formula, space group, case, functional, result
U2PN2, P-3m1, "As substituting for P, 1 in 6", r²SCAN, DOS within ~0.4 eV of EF 0.867 states/eV per atom; degree of spin polarisation around EF 84.32 %; net spin magnetic moment per cell 18 μB; maximum local spin moment 1.532 μB
Al4 Cu1 Ru3, Pmmm, -, optPBE-vdW, DOS within ~0.4 eV of EF 0.312 states/eV per atom
Mn1 Ru4 V5, P4/mmm, "(110) surface, 8.3 Å thick film", r²SCAN, vacuum work function 4.73 eV
Al2 La1 Sc1, Fm-3m, "neutral antisite La on the Al sublattice, 64-atom supercell, referenced to the pure elements", PET-MAD-S 1.6 (machine-learned potential), E_f 1.09 eV